Simulation summary

compound  case  method  remark  result
gas-phase reaction GeCl3(NHEt) → GeHCl3 + HN=CHMe  -  PBE0-D3(BJ)  not checked against measurements  ΔH^‡(298 K), single step 272.5 kJ/mol; entropy of activation at 298 K and 1 bar (one step) -7 J/(mol K)
gas-phase dissociative electron attachment e⁻ + AlMeBr2 → AlBr2 + CH3⁻  -  B2GP-PLYP-D3(BJ)//ωB97X-D3(BJ)  not checked against measurements  thermodynamic threshold energy at 0 K 3.46 eV
aqueous Ga(OH)2(H2O)-PH2 + OH⁻ reaction (Ga–P cleavage, GaP cluster model)  3 further explicit waters, etchant at 1 mol/L, hydrolysis  ωB97M-V/C-PCM//B3LYP-D4  this method missed its lab check; the metal has fewer neighbors than in many solids, so may react far more easily than its film; the metal may hold too few waters; ωB97M-V's barriers on metals are below measured ones  Gibbs free energy barrier at 25 °C (largest rise from the reactants or any preceding minimum) 89.1 kJ/mol; log10 of the per-bond transition state theory rate in s⁻¹ at 25 °C in 1 M etchant -2.8
(10-11)[1-210] symmetric tilt grain boundary of hcp Zr  -  r2SCAN + Landauer transport  this method missed its lab check  area-specific resistance 2.57 fΩ m²; mean electron reflection probability 56.8 %; areal Landauer conductance 0.2207 ×10¹⁵ S/m²
thermal atomic layer deposition of ruthenium on Ru(0001) from ruthenium acetylacetonate (Ru(acac)3) and H2O  doses: 10 Pa for 2 s then 100 Pa for 10 s, with 5 s purges, acac: acetylacetonate  a mean-field microkinetic model on rev-vdW-DF2 (worse than guessing on published processes)  this model missed its lab check; the model has no sink for the precursor's carbon, so any that stays limits growth; no growth of Ru, with solid C favoured; that may be false, as this functional puts deposition too far uphill; not yet steady  net Ru loading per cycle at T = 100 °C 0.00 atoms/nm²
Fd-3m Si_(1−x)Ge_x with x = 0.463% (2.3×10²⁰ substitutional Ge atoms per cm³)  periodic array of neutral dopants, at the undoped r2SCAN lattice, no spin-orbit coupling  DFT (r2SCAN)  not checked against measurements; the relaxation didn't fully converge  number of free carriers per dopant atom in the host bands 0.00
isolated W atom on free-standing monolayer 1H-MoS2 with one ring bounded by three vacant S columns  -  RPBE on r2SCAN+rVV10 geometries  not checked against measurements; may not be converged; leaving the opening costs more  Eb for penetration through the sheet, from the landing site 2.46 eV
SiF4* → SiF3* + F* on Mo(110) already carrying 14.3 × 10¹⁴ Si adatoms/cm²  1.12 nm² cell  r2SCAN+rVV10//rev-vdW-DF2  not checked against measurements  reaction energy E_rxn, non-interacting separate adsorbates -0.35 eV
diamond (C)  Co at a substitutional site, charge +1, no free-carrier scattering, 1e20 defects/cm³  r2SCAN + T-matrix and Boltzmann transport  this method missed its lab check on dopants that give free carriers  phonon thermal conductivity at room temperature with the defect's mass mismatch but unchanged force constants 658 W/(m·K); κL (300 K, defect IFC perturbation only) 1010 W/(m·K)
the reaction SiCl2CH3* → SiClCH3* + Cl* on Ru/Si-terminated CsCl-type RuSi(110)  -  RPBE//rev-vdW-DF2  -  activation barrier relative to the adsorbed reactant 0.78 eV
perovskite compound RbTaO3  stress-free, space group Amm2, pseudocubic axes a ≤ b ≤ c, single domain at 0 K and fixed strain  DFT-PBEsol  the same calculation in r2SCAN+rVV10 missed its lab check; functionals disagree on whether it's polar; the cell is polar, so this may be a frozen ferroelectric's response; its symmetry isn't settled; one mode may be slightly unstable; the soft mode is very sensitive to the pseudopotentials  dielectric constant along a between fields of ±1 MV/cm 178; induced polarization along the a axis at E = 1 MV/cm 15.70 μC/cm²; capacitive energy density at an a-axis electric field of 1 MV/cm 4.07 J/cm³
amorphous SiO2 with 4.1 OH per nm²  reaction Ru(chd)(CO)3 → Ru(chd)(CO)2* + CO (Ru(chd)(CO)3 = tricarbonyl(1,3-cyclohexadiene)ruthenium) at a full inhibitor layer of butylphosphonic acid (bound by BuPO3H2 + OH* → PC4H10O3* + H2O; 3.4 per nm²), less one molecule per cell,, 1.45 nm² cell  HSE06-D3(BJ)//r2SCAN+rVV10  not checked against measurements; one patch of a glass that a learned potential made; the slab has a lower form  ΔEr for forming the adsorbed products from the non-interacting reactants 1.12 eV; overall energy change of reaction from isolated reactants to isolated products 1.27 eV